Ni2AuIn (space group P4/mmm) by r²SCAN → lowest q = 0 optical phonon frequency ν_opt (minus sign if imaginary) 98.66 1/cm
S1 Te1 Zn2 (space group I-42d) by HSE06 → computed bandgap energy 2.50 eV [expt.: ZnS0.5Te0.5 (alloy): band gap = 2.36 eV]
Cu1 La1 S3 Sn1 (space group P2₁/m), +1% biaxial strain in the (001) plane by r²SCAN (remark: doubtful: it relaxed to a cell whose proportions differ from the given one's by over 8%) → computed minimum direct energy gap 1.942 eV
Co1 Cu2 N1 Pd1 (space group P4/mmm), -4.5% biaxial strain in the (001) plane, other dimensions held by AM05 → net magnetization 0.27 μB per atom
Ni1 O2 Zn1 (space group Pmmm) by PBEsol → conduction-band effective mass 1.07 m₀
Co1 I3 (space group R-3), at 4.5 GPa by LDA → computed minimum direct energy gap 0.519 eV
tribarium tungstate (space group C2/m) by r²SCAN → average ε∞ 4.196, long-wavelength index of refraction (isotropic average) 2.049
Ag2Ga2GeO6 (space group C2/m), at 3 GPa by PET-OMAD-S (machine-learned potential) → average volume per atom 12.3 Å^3/atom